Computed values

Formula; Symmetry; System; Method; Remark; Result
2×1-reconstructed Si0.5Ge0.5(100) surface, one H per dimer atom, after 4.9 H per square nanometre are replaced by I; -; removal of one surface atom as SiI(g), 1.23 nm² cell; HSE06//r2SCAN+rVV10; "not checked against measurements; an upper bound; one random arrangement of the alloy"; removal energy at the easiest site found, with any ligands taken from the surface 5.08 eV
*SiHBr → *SiH + *Br on t-WSi2(112) (tetragonal phase, Si-terminated); -; -; harmonic transition-state theory on rev-vdW-DF2; this method missed its lab check on barriers; log10(k_rev/s⁻¹) at 300 °C, per site at unit coverages 8.3
dissociative attachment process e + GeClBr → Cl + GeBr⁻ in the gas phase; -; -; PBE0-D3(BJ)//ωB97X-D3(BJ); not checked against measurements; thermochemical onset at 0 K 2.62 eV
vacancy of Pb paired with a vacancy of O at the 180° domain wall on (100) in tetragonal PbTiO3; -; with a and b clamped to SrTiO3, charge 0, defect at (0, 0, 0) and (-0.5, -0.5, 0) of the non-polar parent's cell, one defect per 65 Å² of wall; LDA on r2SCAN+rVV10 geometries; "not checked against measurements; the defect partly reverses its neighbours"; "defect-to-DW binding energy (positive means attraction) 0.447 eV; magnitude of the energy change of the defect from one domain to the other 0.002 eV"
amorphous In-Ga oxide (In:Ga = 1:5); -; O atom (of those within 4 Å) whose 1s level changes most at an O vacancy holding one H (charge +1); HSE06 ΔSCF on r2SCAN geometries; "not checked against measurements; a learned potential made the glass; without the cell's charged background, about 0.2 eV higher per unit of positive charge; some sites include a lasting rearrangement of the glass"; "average O 1s chemical shift from the mean oxygen binding energy in the defect-free film (6 sites) 0.29 eV; minimum ΔE_B(O 1s) over 6 sites, referenced to the mean for O in the defect-free film -0.50 eV; O 1s core-level binding energy shift relative to the O average in the defect-free film (maximum over 6 sites) 0.65 eV"
cubic diamond (carbon); -; substitutional In impurity (In_C), charge -1, no free-carrier scattering, 1e20 defects/cm³; r2SCAN + T-matrix and Boltzmann transport; this method missed its lab check on dopants that give free carriers; "lattice thermal conductivity (T = 300 K, boundary mean free path Λ_b = 20 nm) 61.5 W/(m K); lattice thermal conductivity (T = 300 K, boundary mean free path Λ_b = 100 nm) 162 W/(m K); lattice thermal conductivity (T = 300 K, boundary mean free path Λ_b = 1000 nm) 289 W/(m K)"
amorphous Si3N4 with 4.3 NH2 and 4.3 NH per 100 Å² of surface; -; reaction N-H* + AlMe3 → N-AlMe2* + CH4 (AlMe3 = trimethylaluminium), 1.16 nm² cell; HSE06-D3(BJ)//r2SCAN+rVV10; "r2SCAN+rVV10 missed its lab check on barriers; its edge-sharing tetrahedra may be unusually reactive; one patch of a glass that a learned potential made; the slab has a lower form"; "transition-state energy relative to the adsorbed state 1.10 eV; E_TS − E(separated reactants) -0.69 eV"
CH3Cl(ads) → CH3(ads) + Cl(ads) on Al3Sc(111) with mixed Al/Sc termination; -; -; r2SCAN+rVV10//rev-vdW-DF2; not checked against measurements; reaction energy relative to isolated adsorbed species, without coadsorbate interactions -1.83 eV
orthorhombic dimolybdenum carbide; #60; vacancy-mediated migration of Al, on Mo's site, paired with a vacancy of Mo, axes a < c < b; optB86b-vdW on r2SCAN geometries; the same calculation in r2SCAN missed its lab check; Q at fixed vacancy concentration 2.49 eV
gaseous Si(NC4H8)⁻; -; triplet, anion of: (pyrrolidino)silicon; ωB97X-D3(BJ); a ground state's spin is unsure; zero-point vibrational energy 3.227 eV
β-Ga2O3; C2/m; N on O's site next to a vacancy of Ga, in its lowest form at each charge; HSE06; "its two charges lie on unlike sites or axes; not checked against measurements"; transition level ε(+3/+4) measured from the VBM 1.76 eV
product adduct in the gas-phase ligand-exchange reaction of RuCl2(CO)3 with AlH3 to give RuHCl(CO)3 and AlH2Cl; -; singlet; PW6B95-D3(BJ)//ωB97X-D3(BJ); not checked against measurements; enthalpy relative to the separated reactants at 298 K -355.4 kJ/mol